Simulation summary

Calculations on WCeSr2S6 in P4/mmm, no. 123 (at a pressure of 2 GPa) with rSCAN (remark: doubtful) yield a net magnetic moment μ of 0.00 μB per atom.
With DFT-LDA, we obtain for CsCl-type cobalt monosilicide (remark: doubtful) a net magnetic moment μ of 0.24 μB per atom.
Calculations on FeSr2O3F in P4/nmm, no. 129 (moments aligned ferromagnetically) with DFT (r2SCAN) yield a net magnetic moment μ of 0.67 μB per atom.
Calculations on AgCo3 in Pmmm, no. 47 with PW91 yield a net magnetic moment μ of 1.26 μB per atom.
Calculations on Cd2CrO4 in I4/mmm (at 15 GPa) with DFT (r2SCAN) yield a net magnetic moment μ of 0.29 μB per atom.
Calculations on PbFe2 in P63/mmc, no. 194 with revTPSS yield a net magnetic moment μ of 1.58 μB per atom.
With LAK, we obtain for NdFeO3 (neodymium orthoferrite) in Pm-3m, no. 221 (remark: not the ground state) a net magnetic moment μ of 1.51 μB per atom.
Calculations on a 2D form of NiFI with hybrid DFT (HSE06) yield a net magnetic moment μ of 0.67 μB per atom.
Calculations on Bi2Fe2Rb in I4/mmm, no. 139 (moments aligned ferromagnetically) with DFT (PBEsol) yield a net magnetic moment μ of 0.89 μB per atom.
Calculations on RuTiSr2O6 in P4/mmm, no. 123 ((001) in-plane biaxial strain of -1.5%) with DFT (PBEsol) (remark: doubtful) yield a net magnetic moment μ of 0.06 μB per atom.
With DFT (PBE), we obtain for CdCo in P-6m2, no. 187 (lattice fixed to that of CoZn) a net magnetic moment μ of 0.52 μB per atom.
With rev-vdW-DF2, we obtain for Mn4SeTe3 in P4mm (on the lattice of Fe4SeTe3) a net magnetic moment μ of 0.74 μB per atom.